DFT (PBEsol) predicts that orthorhombic Ge1 O4 Sn1 (Pmn21) (+4.5% [100] uniaxial strain, lateral dimensions fixed) has a mh* (harmonic average over directions) of 1.505 m_0 and a uniaxial stress (tension positive) of 16.14 GPa.

DFT (PBE) predicts that orthorhombic Ge1 O4 W1 (Pnna) ((010) in-plane biaxial strain of +1%) has a mh* (harmonic average over directions) of 3.029 m_0, a ΔE vs. the undeformed cell of 0.975 meV atom⁻¹ and a half-trace of the in-plane stress tensor (compression negative) of 1.426 GPa.